DFT results

| Compound | Symmetry | System | Theory | Result |
|---|---|---|---|---|
| NbSi₂ (niobium disilicide) | P6₂22, no. 180 | O interstitial migration, O adjacent to 2 Si and 2 Nb at the highest saddle for diffusion parallel to the (001) plane | r²SCAN | minimum O-Si distance 1.69 angstrom; minimum O-Nb distance 2.07 angstrom; separation of the oxygen atom from the closest ideal O-neighboring silicon lattice site 1.45 angstrom; jump length of O 0.57 angstrom |
| TaSi₂ (tantalum disilicide) | P6₂22, no. 180 | O at a vacancy trap on the Si sublattice, oxygen with 1 Si in its first coordination shell | r²SCAN | minimum O-Si distance 1.68 angstrom; O offset from the closest perfect-lattice Si position (a vacancy) 1.08 angstrom |
| NiSi (nickel monosilicide) | Pnma, no. 62 | arsenic–oxygen pair, where arsenic replaces silicon and oxygen is displaced from the center of a vacant nickel site,, MnP-type, 96-site supercell, pair separation 2.91 Å, lattice-site separation 2.26 Å, no common host neighbors, O coordinated by 3 Si | r²SCAN | minimum O-Si distance 1.75 angstrom; displacement of O from the ideal lattice site 1.13 angstrom |